vdW-DF-cx run on monoclinic LaIrO4 (P21/c) (remark: doubtful: it includes the strain energy of another functional's geometry) finished: formation enthalpy = -2.1 eV per atom
vdW-DF2 run on monoclinic V5Mo2 (C2/m) finished: electronic density of states near the Fermi level (within about 0.2 eV) = 1.176 states/eV per atom
PBEsol run on Ag2GeSTe2 (Cmc21), (100) surface, 13.0 Å film finished: ionization potential = 4.9 eV
LDA run on orthorhombic GaAl2PAs2 (Immm), (100) face, 3.6-Å-thick slab (remark: doubtful: it includes the strain energy of another functional's geometry) finished: γ_surf = 0.6 J/m2
PBEsol run on rhombohedral Y4CuZn2Ga (R-3m), (11-20) face, 9.9-Å-thick slab finished: workfunction = 3.5 eV
optPBE-vdW run on Ta4N5, film with its surfaces parallel to the (100) planes, around 14 angstroms thick, outermost nitrogen swapped out for oxygen finished: electronic density of states near the Fermi level (within about 0.2 eV) = 0.341 states/eV per atom
HSE06 run on orthorhombic Hf3Rh2CuGaAl2 (Amm2) finished: calculated energy gap = 0.0 eV
LAK run on C14 Be2W (P63/mmc), neutral point defect H_i, 36-atom host supercell finished: electronic density of states near the Fermi level (within about 0.4 eV) = 0.172 states/eV per atom
PET-OMat-S (machine-learned potential) run on Ag5Al (P-62m) finished: average volume per atom = 17 Å³/atom
v2-sregTM run on orthorhombic BaMg5Pt2 (Immm), (010) face, 4.1-Å-thick slab finished: workfunction = 3.2 eV
HSE06 run on tetragonal TaWSi4 (P4/mmm), (110) face, 4.6-Å-thick slab finished: workfunction = 4.5 eV
r2SCAN+D3(BJ)-ATM run on tetragonal ScAsS (P4/nmm), (100) face, 9.1-Å-thick slab finished: γ_surf = 1.2 J/m2
HSE06 run on Fr3TeSe (P3), I substituting for Se, 1 in 6 (remark: doubtful: a missing or small moment may come from starting with too little spin, or none) finished: calculated HOMO-LUMO gap = 0.000 eV
PET-OMat-S (machine-learned potential) run on tetragonal Zr4RhGa (I422), (100) face, 16.6-Å-thick slab finished: γ_surf = 1.7 J/m2
r2SCAN+D3(BJ)-ATM run on triclinic Pd13Sn2 (P-1), neutral point defect V_Pd (site 3 of 7), 30-atom host supercell finished: electronic density of states near the Fermi level (within about 0.4 eV) = 0.911 states/eV per atom
r2SCAN+rVV10 run on Sc2In2GaN5 (C2/m) finished: formation enthalpy = -0.9 eV per atom
r2SCAN+rVV10 run on rhombohedral Bi2FeAlO6 (R-3), neutral point defect Al_Fe, 40-atom host supercell (remark: not the ground state) finished: total magnetization of the cell = 15 μB, largest single-site spin moment (m_max) = 4.048 μB
HSE06 run on tetragonal GdNi4As2 (P42/mnm), (100) face, 3.6-Å-thick slab finished: net magnetization = 1.4 μB/atom
LDA run on M-YTaO4 (C2/c), Mo substituting for Y, 1 in 8 finished: total magnetization of the cell = 3 μB, largest single-site spin moment (m_max) = 2.314 μB
PBEsol run on BeZn3Se4 (R3m), Sb substituting for Se (site 4 of 4), 1 in 16 (remark: doubtful: the moment doesn't fit the electron count, so bands are partly filled on this k-mesh) finished: total magnetization of the cell = 0.556 μB, largest single-site spin moment (m_max) = 0.102 μB
HSE06 run on Pd3Ni5Ge4 (Pm), neutral Ni vacancy (next to 5 Ge, 4 Ni and 4 Pd), 24-atom cell, from the pure elements (remark: doubtful: it includes the strain energy of another functional's geometry) finished: E_form = 0.7 eV
PBEsol run on tetragonal TbAu2Si2 (I4/mmm) finished: electronic density of states near the Fermi level (within about 0.4 eV) = 1.383 states/eV per atom, spin polarization around the Fermi energy = -81.16 %, largest single-site spin moment (m_max) = 5.797 μB [measured: ordered moment 8.7 μB (for Tb)]
PBEsol run on tetragonal Zr3Al2 (P42/mnm), (100) face, 3.8-Å-thick slab finished: γ_surf = 2.0 J/m2
MS1 run on monoclinic LaAl3O6 (C2/c) (remark: doubtful: it includes the strain energy of another functional's geometry) finished: formation enthalpy = -3.3 eV per atom